[r2SCAN+rVV10] Al₂C₃N₆ in R3̄c: calculated band-gap energy = 3.39 eV
[HSE] ordered CdTe₀.₈₇₅Se₀.₁₂₅ in F4̄3m: calculated band-gap energy = 1.39 eV
[HSE] BaKSb in F4̄3m: calculated band-gap energy = 1.77 eV
[HSE] CaP₄Zr₃ in R3̄m: calculated band-gap energy = 0.00 eV
[HSE] Cr₂SSe₂ in C2/c: calculated band-gap energy = 0.71 eV
[DD-RSH-CAM with spin-orbit coupling] Ba2TiO4 in I4/mmm: calculated band-gap energy = 4.52 eV
[r²SCAN] Ba₂GeO₃ in Pnma: calculated band-gap energy = 2.76 eV
[r²SCAN] AlB₄Mn in P6/mmm: calculated band-gap energy = 0.00 eV
[HSE] SrScZrAs3 in P21/m: calculated band-gap energy = 0.00 eV
[r²SCAN] Au2Ga2SiO4 in R-3: calculated band-gap energy = 0.00 eV
[r2SCAN+U] Lu₂NiO₅ in C2/c: calculated band-gap energy = 1.23 eV
[HSE] CoF₆Hg in Fm3̄m: calculated band-gap energy = 2.10 eV
[r²SCAN] Ni₃O₁₁Pb₃ in Pn3̄: calculated band-gap energy = 0.00 eV
[r2SCAN+rVV10] BiGeSe₄ in P2₁/c: calculated band-gap energy = 1.34 eV
[HSE] AsRb₃S₃Te in Pnma: calculated band-gap energy = 2.72 eV
[r2SCAN+U+rVV10] FeNaO₄Se in Pbca: calculated band-gap energy = 2.24 eV
[r2SCAN+rVV10] copper(I) borate (Cu₃BO₃) in R32: calculated band-gap energy = 0.00 eV
[r2SCAN+U] Al5Cr3O12 in P321: calculated band-gap energy = 2.97 eV
[HSE] Fe₃O₁₂Sc₅ in P31m: calculated band-gap energy = 3.05 eV
[HSE] Mg2AlBO4F2 in Pnma: calculated band-gap energy = 7.94 eV
[r²SCAN] C₃Mo₂Nb₂ in C2/m: calculated band-gap energy = 0.00 eV
[r²SCAN] Hf₄Mn₅NiSi₂ in Amm2: calculated band-gap energy = 0.00 eV
[r2SCAN+U] O₄TiV in P2/m: calculated band-gap energy = 0.88 eV
[HSE] Li₂C₂O₄·8H₂O in P1̄: calculated band-gap energy = 5.30 eV